Computed values

According to DFT-r2SCAN, Ir-193 Moessbauer spectrometry of IrPt3Si4 [No. 6] has an Ir isomer shift δ (vs. Ir metal) of -0.31 mm/s.
According to DFT-r2SCAN, the 193Ir Mössbauer spectrum of IrIn5 [I4/mcm] has an Ir isomer shift δ (vs. Ir metal) of -1.16 mm/s.
At the DFT-r2SCAN level, Ir-193 Moessbauer spectrometry of Mg3Ir3Si8 [No. 216] shows an Ir isomer shift δ (vs. Ir metal) of 0.65 mm/s.
According to DFT-r2SCAN, Ir-193 Moessbauer spectrometry of Rh4IrCu [No. 12] has an Ir isomer shift δ (vs. Ir metal) of 0.74 mm/s.